formula  space group  case  functional  remark  result
hexagonal tantalum mononitride  P-62m, #189  rhodium-on-nitrogen substitution (RhN), chemical potentials bounded by the elemental phases or spontaneous vacancy formation, competing compounds not considered  optB86b-vdW on r2SCAN geometries  not checked against measurements; may not be converged with the cell's size  Rh impurity formation energy in the Ta-rich limit, referenced to bulk Rh 4.79 eV; Rh impurity formation energy in the N-rich limit, referenced to bulk Rh 7.47 eV
AuAl2  Fm-3m  Ir on Al's site, rich limits set by the pure elements or spontaneous vacancies, ignoring other compounds  r2SCAN meta-GGA  not checked against measurements  Ir impurity formation energy in the Au-rich limit, referenced to bulk Ir 1.00 eV; Ir impurity formation energy in the Al-rich limit, referenced to bulk Ir 1.72 eV
excess Ni atom in non-crystalline Y<sub>2</sub>O<sub>3</sub>  -  charge state +2, E<sub>F</sub> at midgap, averaged over the lowest-energy site of each cell  r2SCAN+rVV10 on r2SCAN geometries  not checked against measurements; a learned potential made the glass; the glass settled further in some cells  incorporation energy with respect to bulk Ni 1.17 eV; E<sub>sol</sub> (ref. free Ni atom) -3.68 eV
Pd2Si  P-62m  Cu on Si's site, the lowest of the inequivalent sites  r2SCAN meta-GGA  not checked against measurements  Cu impurity formation energy, referenced to bulk Cu and bulk Si 1.54 eV
cubic hafnium mononitride  Fm-3m, #225  scandium-on-hafnium substitution (ScHf)  optB86b-vdW on r2SCAN geometries  not checked against measurements  Sc impurity formation energy, referenced to bulk Sc and bulk Hf -0.95 eV
tetragonal molybdenum disilicide  I4/mmm, #139  iridium in an interstitial position (Ir<sub>i</sub>)  PBEsol on r2SCAN geometries  not checked against measurements; may not be converged with the cell's size  E<sub>sol</sub>(Ir) vs. bulk Ir 4.49 eV
cubic nickel monoaluminide  Pm-3m, #221  osmium-on-nickel substitution (OsNi), chemical potentials bounded by the elemental phases or spontaneous vacancy formation, competing compounds not considered  RPBE on r2SCAN geometries  not checked against measurements  Os impurity formation energy in the Ni-rich limit, referenced to bulk Os 0.56 eV; Os impurity formation energy in the Al-rich limit, referenced to bulk Os -0.48 eV
TaSi2  P6222  interstitial N, most stable site, N next to 2 Si and 1 Ta, N taken from N2 gas  PBEsol on rescaled r2SCAN geometries  not checked against measurements  E<sub>sol</sub> (no ZPE) 1.64 eV; solution energy including r2SCAN zero-point energy 1.68 eV
excess Ge atom in non-crystalline Ta<sub>2</sub>O<sub>5</sub>  -  charge state +4, E<sub>F</sub> at midgap, averaged over the lowest-energy site of each cell  PBEsol on r2SCAN geometries  not checked against measurements; a learned potential made the glass  incorporation energy with respect to bulk Ge -1.11 eV; E<sub>sol</sub> (ref. free Ge atom) -5.26 eV
RhAl  Pm-3m  Ti on Rh's site  r2SCAN meta-GGA  not checked against measurements  Ti impurity formation energy, referenced to bulk Ti and bulk Rh 2.32 eV
MoP  P-6m2  Ga on P's site, rich limits set by the pure elements or spontaneous vacancies, ignoring other compounds  r2SCAN meta-GGA  not checked against measurements  Ga impurity formation energy in the Mo-rich limit, referenced to bulk Ga 0.16 eV; Ga impurity formation energy in the P-rich limit, referenced to bulk Ga 1.58 eV
single Fe atom inserted into an amorphous SiN:H network with 20 at.% H  -  charge state +3, E<sub>F</sub> at midgap, averaged over the lowest-energy site of each cell  PBEsol on r2SCAN geometries  not checked against measurements; the glass is a bond-switching model; an electronic state is unsure; the guest binds to a flaw of the glass in some cells  incorporation energy with respect to bulk Fe 5.87 eV; E<sub>sol</sub> (ref. free Fe atom) 0.21 eV
tetragonal niobium trialuminide  I4/mmm, #139  silver-on-niobium substitution (AgNb), chemical potentials bounded by the elemental phases or spontaneous vacancy formation, competing compounds not considered  r2SCAN meta-GGA  not checked against measurements  Ag impurity formation energy in the Nb-rich limit, referenced to bulk Ag 2.78 eV; Ag impurity formation energy in the Al-rich limit, referenced to bulk Ag 0.85 eV
tetragonal titanium trialuminide  I4/mmm, #139  one Ar atom captured by the Ti monovacancy, Ar adjacent to 12 Al, incl. Ti vacancy formation, μ_Ar from Ar(g), μ_Ti from pure Ti  PBEsol on rescaled r2SCAN geometries  not checked against measurements  E<sub>sol</sub> (no ZPE) 6.97 eV; solution energy including r2SCAN zero-point energy 7.00 eV
hexagonal rhenium  P6<sub>3</sub>/mmc, #194  substitutional gold (AuRe)  optB86b-vdW on r2SCAN geometries  not checked against measurements  E<sub>sol</sub>(Au) vs. bulk Au 0.87 eV
GeS<sub>2</sub> (amorphous)  -  one Cl2 molecule, lowest-energy solute site in one amorphous cell, centred 3.68 Å from the nearest atom of the solute-free host, minimum solute–host separation r(Cl–S) = 2.65 Å  r2SCAN+rVV10  not checked against measurements; a learned potential made the glass; for the intact gas, which may also react with the glass  binding energy of the dissolved species in the host (free gas as zero, negative if bound) -0.76 eV; E<sub>sol</sub>(with ZPE) − E<sub>sol</sub>(without ZPE) 0.01 eV
an extra B atom in amorphous NbN  -  relaxed from the largest voids, mean over sites  PBEsol on r2SCAN geometries  not checked against measurements; a learned potential made the glass  incorporation energy with respect to bulk B 0.14 eV
tetragonal copper dialuminide  I4/mcm, #140  rhenium-on-aluminum substitution (ReAl)  PBEsol on r2SCAN geometries  not checked against measurements  Re impurity formation energy, referenced to bulk Re and bulk Al 1.17 eV
NbB2  P6/mmm  Sb on Nb's site  r2SCAN meta-GGA  not checked against measurements; the ideal crystal is unstable in this method  Sb impurity formation energy, referenced to bulk Sb and bulk Nb 7.86 eV
cubic cobalt disilicide  Fm-3m, #225  vanadium-on-cobalt substitution, chemical potentials bounded by the elemental phases or spontaneous vacancy formation, competing compounds not considered  r2SCAN meta-GGA  not checked against measurements  V impurity formation energy in the Co-rich limit, referenced to bulk V 2.14 eV; V impurity formation energy in the Si-rich limit, referenced to bulk V 0.91 eV
Mo3Si  Pm-3n  interstitial Nb  RPBE on r2SCAN geometries  not checked against measurements; it pushes an atom of Mo off its site  E<sub>sol</sub>(Nb) vs. bulk Nb 6.83 eV
interstitial Ni atom in low-density a-SiO<sub>2</sub>  -  charge state +2, E<sub>F</sub> at midgap, averaged over the lowest-energy site of each cell  DD-PBE0 on r2SCAN geometries  not checked against measurements; the glass is a bond-switching model  E<sub>sol</sub> (ref. free Ni atom) -1.39 eV
excess Ir atom in non-crystalline Ta<sub>50</sub>Si<sub>20</sub>N<sub>30</sub>  -  relaxed from the largest voids, site-averaged  PBEsol on r2SCAN geometries  not checked against measurements; a learned potential made the glass; the glass settled further at some sites  incorporation energy with respect to bulk Ir -0.41 eV
hexagonal vanadium aluminum carbide  P6<sub>3</sub>/mmc, #194  indium in an interstitial position (In<sub>i</sub>)  PBEsol on r2SCAN geometries  not checked against measurements; it pushes an atom of Al off its site  E<sub>sol</sub>(In) vs. bulk In 4.31 eV
Sb interstitial in a-SiBCN with 8% H  -  charge state +3, E<sub>F</sub> at midgap, averaged over the lowest-energy site of each cell  r2SCAN+rVV10 on r2SCAN geometries  not checked against measurements; the glass is a bond-switching model; the guest binds to a flaw of the glass in some cells; the glass settled further in some cells  incorporation energy with respect to bulk Sb 3.17 eV; E<sub>sol</sub> (ref. free Sb atom) 0.38 eV
Mn_i in CDO (SiCOH), CH3/Si = 2/3  -  charge state +1, E<sub>F</sub> at midgap, averaged over the lowest-energy site of each cell  HSE06 on r2SCAN geometries  not checked against measurements; the glass is a bond-switching model  E<sub>sol</sub> (ref. free Mn atom) -0.65 eV
Ti  P63/mmc  interstitial Cl, most stable site, Cl next to 6 Ti, Cl taken from HCl with release of H2  r2SCAN+rVV10 on rescaled r2SCAN geometries  not checked against measurements  E<sub>sol</sub> (no ZPE) 0.13 eV; solution energy including r2SCAN zero-point energy 0.14 eV
an extra Co atom in amorphous Zr2Al2O7  -  charge +2, Fermi level at mid-gap, mean over cells' lowest sites  r2SCAN+rVV10 on r2SCAN geometries  not checked against measurements; a learned potential made the glass  incorporation energy with respect to bulk Co 0.60 eV; E<sub>sol</sub> (ref. free Co atom) -4.30 eV
hexagonal hafnium diboride  P6/mmm, #191  one Cl atom captured by the Hf monovacancy, Cl with 4 B and 2 Hf neighbors, including Hf vacancy formation, chemical potentials from gaseous Cl<sub>2</sub> for Cl and the pure element for Hf  r2SCAN meta-GGA  not checked against measurements  E<sub>sol</sub> (no ZPE) 9.43 eV; solution energy E<sub>sol</sub> including zero-point energy 9.47 eV
trigonal ditantalum nitride  P-31m, #162  osmium-on-nitrogen substitution (OsN), most favorable crystallographically distinct site  RPBE on r2SCAN geometries  not checked against measurements  dissolution energy of Os with bulk Os and N<sub>2</sub> as reference states 7.15 eV
orthorhombic titanium disilicide  Cmcm, #63  tantalum-on-titanium substitution (TaTi), chemical potentials bounded by the elemental phases or spontaneous vacancy formation, competing compounds not considered  optB86b-vdW on r2SCAN geometries  not checked against measurements  Ta impurity formation energy in the Ti-rich limit, referenced to bulk Ta 0.76 eV; Ta impurity formation energy in the Si-rich limit, referenced to bulk Ta -0.94 eV
ZrB2  P6/mmm  Ag on Zr's site  RPBE on r2SCAN geometries  not checked against measurements; may not be converged with the cell's size  Ag impurity formation energy, referenced to bulk Ag and bulk Zr 5.72 eV